DFT results

DFT-LDA predicts that PtCo6Fe5 in Pmmm (+1.8% shear strain between [100] and [001]) has a mean nearest-neighbor separation of 2.369 angstrom, a minimum first-shell distance around Fe of 2.320 angstrom and a longest Fe–X distance (X = first-shell neighbor) of 2.899 angstrom.

DFT (PBE) predicts that InGaCuO4 in R3m (+1.5% uniaxial strain along [11-20], other dimensions held) has a mean nearest-neighbor separation of 2.003 angstrom, a minimum first-shell distance around Cu of 1.998 angstrom and a longest Cu–X distance (X = first-shell neighbor) of 2.153 angstrom.

DFT (PBEsol) gives Ga3NPAs in P3m1 (+3.6% biaxial strain in the (11-20) plane, other dimensions held) a mean nearest-neighbor separation of 2.213 angstrom, a minimum first-shell distance around Ga of 1.984 angstrom and a longest Ga–X distance (X = first-shell neighbor) of 2.552 angstrom.

DFT (PBEsol) predicts that orthorhombic perovskite NbRbO3 (+2% biaxial strain in the (001) plane, other dimensions held) has a mean nearest-neighbor separation of 2.085 angstrom, a minimum first-shell distance around Nb of 1.860 angstrom and a longest Nb–X distance (X = first-shell neighbor) of 2.297 angstrom.

DFT (PBE) predicts that ordered Hf0.75Ti0.25O2 in I-42m (on the lattice of Hf3ZrO8) has a mean nearest-neighbor separation of 1.992 angstrom and an average distance from the Ti site to its 4 nearest neighbors of 1.871 angstrom.

PBE+D3(BJ) gives 1T-ZrSe2 in P-3m1 (on the lattice of SnSe2) a mean nearest-neighbor separation of 2.704 angstrom and an average distance from the Zr site to its 6 nearest neighbors of 2.704 angstrom.

DFT (PBE) predicts that InGa3O6 in R3 (on the lattice of Al3InO6) has a mean nearest-neighbor separation of 1.912 angstrom and an average distance from the Ga site to its 6 nearest neighbors of 1.969 angstrom.

DFT (PBE) predicts that L12 LuAl3 in Pm-3m (on the lattice of LuGa3) has a mean nearest-neighbor separation of 2.983 angstrom and an average distance from the Al site to its 12 nearest neighbors of 2.983 angstrom.

r2SCAN meta-GGA predicts that MoPAs in Cmc21 (+3.6% uniaxial strain along [100], other dimensions held) has a mean nearest-neighbor separation of 2.370 angstrom, a minimum first-shell distance around P of 2.300 angstrom and a longest P–X distance (X = first-shell neighbor) of 2.523 angstrom.

DFT (PBE) gives HfCdZnGeO6 in R3 (+2.25% biaxial strain in the (0001) plane, other dimensions held) a mean nearest-neighbor separation of 2.021 angstrom, a minimum first-shell distance around O of 1.952 angstrom and a longest O–X distance (X = first-shell neighbor) of 2.223 angstrom.

DFT (PBEsol) predicts that a sheet of Nb2Se2STe (on the lattice of Mo2Se2STe) has a mean nearest-neighbor separation of 2.527 angstrom, a separation of the outermost nuclei along the surface normal of 3.827 angstrom and an average distance from the Nb site to its 6 nearest neighbors of 2.593 angstrom.

DFT (PBEsol) predicts that Y2Ba3S6 in I4/mmm (+1.12% shear strain between [100] and [001]) has a mean nearest-neighbor separation of 2.707 angstrom, a minimum first-shell distance around S of 2.506 angstrom and a longest S–X distance (X = first-shell neighbor) of 2.614 angstrom.